Crystal  Space group  System  Functional  AMSET electron mobility along the second-best axis at 600 K [cm²/Vs]  Fraction of electron scattering due to polar phonons in the pure crystal at 600 K [%]  Intrinsic electron–polar-phonon scattering rate at 600 K [per ps]  μn from AMSET at 600 K and 10¹⁹ electrons/cm³ [cm²/Vs]  Electrical conductivity σ calculated with AMSET for 10¹⁹ cm⁻³ electron doping at 600 K [S/cm]  Peak n-type thermoelectric power factor S²σ at 600 K along the most favorable axis, from AMSET [μW/(cm K²)]
Al2Te2Se  Cc, #9  temperature: 600, carriers: electrons, doping: 19  r²SCAN  12  88  158.3  12  20  39.8